DFT results

Formula, Space group, System, Functional, Result
HfTiRh₂, "P4/mmm, tetragonal", -, r²SCAN, interband part of Im ε(ω) at a photon energy of 0.5 eV 36; interband part of Im ε(ω) at a photon energy of 0.75 eV 36; interband part of Im ε(ω) at a photon energy of 1 eV 34; interband part of Im ε(ω) at a photon energy of 1.25 eV 36; interband part of Im ε(ω) at a photon energy of 1.5 eV 27; interband part of Im ε(ω) at a photon energy of 2 eV 23
AcCoSn₂, "Cmcm, orthorhombic", tin-119 Mössbauer spectra, r²SCAN, site-averaged isomer shift δ_IS (CaSnO₃ or SnO₂ reference) 1.87 mm/s